LuTlTe2 (R-3m): calculated and measured properties

Lattice constant a
- calculated, PBEsol: 4.297 Å
- calculated, PBE: 4.391 Å
- expt.: 4.41 Å (α-NaFeO2 type)

Density
- calculated, PBE: 7.69 g/cm³
- calculated, r²SCAN+rVV10: 7.99 g/cm³
- calculated, r2SCAN: 7.79 g/cm³
- calculated, PBEsol: 8.227 g/cm³
- expt.: 7.73 g/cm³ (α-NaFeO2 type, X-ray density)

Lattice constant c
- calculated, PBEsol: 24.03 Å
- calculated, PBE: 24.6 Å
- expt.: 24.26 Å (α-NaFeO2 type)